{"compound": "Ga1 In1 O4 Zn1", "space_group": "P2/m", "system": "V(O)-V(In), cation-ordered, In site with 6 O neighbours (mean 2.19 Å) and O site with 3 In + 1 Zn neighbours (mean 2.12 Å), moment 1 μB in charge state +2 and 2 μB in charge state +1, metastable configuration at charge +1", "method": "DD-r2SCAN", "remark": "one charge is never the lowest (negative U)", "mass-weighted structural difference ΔQ = (Σ mi ΔR_i²)^½ between charge states +2 and +1 [amu^½ Å]": 4.77, "maximum atomic displacement between charge states +2 and +1 [Å]": 0.28}
{"compound": "alpha-Al2O3", "system": "point defect Se(O), spin-polarized, total moment 1 μB at charge state +3 and 0 μB at charge state +2, not the lowest-energy structure but a metastable one at charge state +3", "method": "DD-r2SCAN", "remark": "one charge is never the lowest (negative U)", "mass-weighted structural difference ΔQ = (Σ mi ΔR_i²)^½ between charge states +3 and +2 [amu^½ Å]": 2.59, "maximum atomic displacement between charge states +3 and +2 [Å]": 0.21}